{"formula": "unsaturated bond on a Ga atom bonded to three N atoms, close to the interface of Si3N4 on the polar faces of GaN", "case": "0.6 Å into the GaN from interface 1, the Ga face, (0001), of GaN against Si3N4, total charge +1, reaction: Ga-H + H on an anion → bare Ga + H2", "xc": "r²SCAN + transition-state theory with a kT/h prefactor", "remark": "one path at one site in one model; not checked against measurements", "lg(kf/s⁻¹), ZPE-corrected, at 125 °C": -2.1, "lg(kf/s⁻¹), ZPE-corrected, at 400 °C": 4.2, "log10 kr (s⁻¹, ZPE-corrected, T = 125 °C)": 8.7, "log10 kr (s⁻¹, ZPE-corrected, T = 400 °C)": 10.7}